First-principles data

Q: What does DD-RSH-CAM give for SnS2O8 in C2/m, No. 12 (under 3 GPa pressure)?
A: The calculated energy gap is 7.17 eV.

Task: estimate the PBEsol result for Ce2O3 in P-3m1 (-1.5% biaxial strain in the (11-20) plane) (remark: doubtful).
Answer: DOS within ~0.2 eV of EF 1.653 states/eV per atom

Q: What does MACE-MPA-0 (machine-learned potential) give for Rb6OSe2 in P-3m1 (remark: without LO-TO splitting)?
A: The highest-frequency Γ mode without LO–TO splitting is 256 cm^-1.

Task: estimate the r2SCAN result for Ag8Al2P in C2/m (on the lattice of Pd8Al2P).
Answer: mean distance to the closest neighbouring atom 2.463 Å and mean distance between the Ag site and its first-shell neighbors 2.730 Å

Q: What does SevenNet-l3i5 (machine-learned potential) give for double perovskite Ba2CuOsO6 (-4.5% isotropic strain within the (001) plane)?
A: The volume is 14.2 A^3/atom.

Q: What does PBEsol give for ordered In0.6Sc0.4N in C2/m, No. 12 (+2% uniaxial deformation along [001])?
A: The direction-averaged hole mass mh (harmonic mean) is 0.447 mₑ, the energy difference ΔE with respect to the unstrained lattice is 4.679 meV/atom and the σ_uniaxial (tensile > 0) is 6.443 GPa.

Q: What does AM05 give for MgGa6Al in P4/mmm, No. 123?
A: The DOS within ~0.2 eV of EF is 0.372 states/eV per atom.

Task: estimate the LAK result for MgGeSe3 in Pnma, No. 62.
Answer: median of the energy distribution of optical transitions 2.006 eV

Task: estimate the SevenNet-0 (machine-learned potential) result for Pb2MgHgS4 in Pmm2 (remark: without LO-TO splitting).
Answer: highest-frequency Γ mode without LO–TO splitting 260 cm^-1

Q: What does PBEsol give for spinel ZnGa2O4 (+0.8% uniaxial deformation along [001])?
A: The calculated energy gap is 2.49 eV.

Q: What does r2SCAN give for In2GeO2 in I4/mmm, No. 139?
A: The DOS within ~0.2 eV of EF is 0.457 states/eV per atom.

Q: What does rSCAN give for PdTe5 in C2/m, No. 12 (+1% isotropic strain within the (001) plane)?
A: The DOS within ~0.2 eV of EF is 0.135 states/eV per atom.